Computed values

H elimination from adsorbed SiH2Cl2 to adsorbed SiHCl2 on Si-terminated IrSi(011) (lattice axes b < a < c) carrying 5.1 F/nm², 1.57 nm² cell / rev-vdW-DF2 (remark: this method missed its lab check on clean surfaces' barriers; it may split as it lands) / ETS − EIS, with the adsorbed reactant as initial state: 0.10 eV
rock-salt magnesia, Ga–H defect pair (Ga_Mg–H_i), charge +1, spin 1/2, about C4v symmetry, nucleus: O with 1 H at 1.03 Å and 5 Mg at 1.93 to 2.18 Å, 1.03 Å from the atom with the most spin / r²SCAN on HSE06 geometries (remark: this charge is never the stable one) / oxygen-17 quadrupole coupling constant (QCC): -5.08 MHz / net spin within the atom's Voronoi cell: 0.156 electrons